Computed values

Ge(111) with each top-layer Ge atom bearing one H, reaction Ge-H* + MoO2Cl2 → Ge-MoO2Cl* + HCl (ligand exchange on a hydrogen-ended surface), 1.25 nm² supercell
functional: transition-state theory on HSE06-D3(BJ)//r²SCAN+rVV10 with a ωB97M-V cluster correction
remark: not checked against measurements
log10 r (r in s⁻¹ per free site), from the gas phase at 1 Torr and 100 °C: -10.7
log10 r (r in s⁻¹ per free site), from the gas phase at 1 Torr and 200 °C: -8.2
log10 r (r in s⁻¹ per free site), from the gas phase at 1 Torr and 300 °C: -6.5
log10 r (r in s⁻¹ per free site), from the gas phase at 1 Torr and 400 °C: -5.3
log10 of the rate coefficient in s⁻¹ for crossing the barrier out of the adsorbed state at 100 °C: -4.5
log10 of the rate coefficient in s⁻¹ for crossing the barrier out of the adsorbed state at 200 °C: -0.9

H-covered 2×2 GaN(0001) with adsorbed N adatoms, reaction Ga(CH3)3(g) + H* → Ga(CH3)2* + CH4(g) (exchange with a surface group; the molecule's C atom bonds to the surface group's H atom, and the rest of the molecule stays on the surface) at a surface N adatom, 1.05 nm² supercell
functional: transition-state theory on HSE06-D3(BJ)//r²SCAN+rVV10
remark: not checked against measurements; a lower path may exist
log10 r (r in s⁻¹ per free site), from the gas phase at 1 Torr and 700 °C: -1.7
log10 r (r in s⁻¹ per free site), from the gas phase at 1 Torr and 900 °C: -1.2
log10 r (r in s⁻¹ per free site), from the gas phase at 1 Torr and 1100 °C: -0.8

bare monoclinic ZrO2(-111), etch step CF3I(g) → CF3 (on 1 O and 1 Zr) + I (on 2 Zr) (CF3I breaking its C-I bond), 1.33 nm² cell
functional: transition-state theory on r²SCAN+rVV10
remark: not checked against measurements
log₁₀ of the barrier-crossing rate (s⁻¹ per free site) from the gas phase at 25 °C and 1 Torr: -19.1
log₁₀ of the barrier-crossing rate (s⁻¹ per free site) from the gas phase at 250 °C and 1 Torr: -10.5
log₁₀ of the barrier-crossing rate (s⁻¹ per free site) from the gas phase at 600 °C and 1 Torr: -5.7
common logarithm of the rate coefficient in s⁻¹ for crossing the barrier from the adsorbed state at 25 °C: -18.3
common logarithm of the rate coefficient in s⁻¹ for crossing the barrier from the adsorbed state at 250 °C: -5.1
common logarithm of the rate coefficient in s⁻¹ for crossing the barrier from the adsorbed state at 600 °C: 2.0

Si₃N₄(0001) (β phase) covered by NH₂ at 6.0 per nm² and NH at 6.0 per nm², etch step (*N)2(*NH)Si(NH2) + HF(g) → (*N)(*NH)SiF(NH2) + *NH (HF breaking the Si-N back bond (to *N), with a neighbouring group of the surface as the proton's relay), 1.50 nm² supercell
functional: transition-state theory on RPBE//r²SCAN+rVV10
remark: r2SCAN+rVV10 missed its lab check on barriers
log10 r (r in s⁻¹ per free site) from the gas phase at 1 Torr, 25 °C: -26.4
log10 r (r in s⁻¹ per free site) from the gas phase at 1 Torr, 250 °C: -14.1
log10 r (r in s⁻¹ per free site) from the gas phase at 1 Torr, 600 °C: -7.5
log10 of the unimolecular rate constant in s⁻¹ at 25 °C, adsorbed state to transition state: -23.1
log10 of the unimolecular rate constant in s⁻¹ at 250 °C, adsorbed state to transition state: -7.9
log10 of the unimolecular rate constant in s⁻¹ at 600 °C, adsorbed state to transition state: 0.2

4H-SiC(0001) with a monolayer of OH (one on each top-layer Si), etch step (*C)3Si(OH) + HCl(g) → (*C)2SiCl(OH) + *CH (HCl breaking the Si-C back bond), cell area 0.98 nm²
functional: transition-state theory on HSE06-D3(BJ)//r²SCAN+rVV10
remark: r2SCAN+rVV10 missed its lab check on barriers; on the hexagonally stacked one of this polytype's two terraces
log₁₀ of the barrier-crossing rate (s⁻¹ per free site) from the gas phase at 25 °C and 1 Torr: -59.2
log₁₀ of the barrier-crossing rate (s⁻¹ per free site) from the gas phase at 250 °C and 1 Torr: -32.9
log₁₀ of the barrier-crossing rate (s⁻¹ per free site) from the gas phase at 600 °C and 1 Torr: -18.9
common logarithm of the rate coefficient in s⁻¹ for crossing the barrier from the adsorbed state at 25 °C: -54.4
common logarithm of the rate coefficient in s⁻¹ for crossing the barrier from the adsorbed state at 250 °C: -26.1
common logarithm of the rate coefficient in s⁻¹ for crossing the barrier from the adsorbed state at 600 °C: -11.0

bare Si(111)-(2×2) surface with adatoms, reaction Si2H6(g) → SiH3* + SiH3* (dissociative adsorption; SiH3 goes to the Si adatom and SiH3 to the Si rest atom) at an adatom and the nearest rest atom (bare Si and bare Si), 1.54 nm² supercell
functional: transition-state theory on HSE06-D3(BJ)//r²SCAN+rVV10
remark: r2SCAN+rVV10 missed its lab check on barriers
log10 r (r in s⁻¹ per free site), from the gas phase at 1 Torr and 400 °C: 2.1
log10 r (r in s⁻¹ per free site), from the gas phase at 1 Torr and 600 °C: 2.2
log10 r (r in s⁻¹ per free site), from the gas phase at 1 Torr and 800 °C: 2.3
log10 r (r in s⁻¹ per free site), from the gas phase at 1 Torr and 1000 °C: 2.4
log10 of the rate coefficient in s⁻¹ for crossing the barrier out of the adsorbed state at 400 °C: 7.9
log10 of the rate coefficient in s⁻¹ for crossing the barrier out of the adsorbed state at 600 °C: 8.7

Cl-covered Si(001)-2×1, reaction SiH3(g) + Cl* → SiH3Cl(g) (abstraction by a radical) at a surface Ge atom next to Ge, 2.36 nm² cell
functional: transition-state theory on HSE06-D3(BJ)//r²SCAN+rVV10
remark: r2SCAN+rVV10 missed its lab check on barriers; a barrierless path may exist
log10 r (r in s⁻¹ per free site), from the gas phase at 1 Torr and 400 °C: 4.6
log10 r (r in s⁻¹ per free site), from the gas phase at 1 Torr and 600 °C: 4.6
log10 r (r in s⁻¹ per free site), from the gas phase at 1 Torr and 800 °C: 4.5
log10 r (r in s⁻¹ per free site), from the gas phase at 1 Torr and 1000 °C: 4.5

bare wurtzite ZnO(10-10), ligand transfer O* + CF4 → O-CF3* + F*, which hands F to a top Zn atom (originally bonded to 3 O), 1.34 nm² cell
functional: transition-state theory on rev-vdW-DF2//r²SCAN+rVV10
remark: not checked against measurements
log10 r (r in s⁻¹ per free site) from the gas phase at 1 Torr, 150 °C: -19.9
log10 r (r in s⁻¹ per free site) from the gas phase at 1 Torr, 250 °C: -15.7
log10 r (r in s⁻¹ per free site) from the gas phase at 1 Torr, 350 °C: -12.7
log10 of the unimolecular rate constant in s⁻¹ at 150 °C, adsorbed state to transition state: -11.8
log10 of the unimolecular rate constant in s⁻¹ at 250 °C, adsorbed state to transition state: -7.3
log10 of the unimolecular rate constant in s⁻¹ at 350 °C, adsorbed state to transition state: -4.2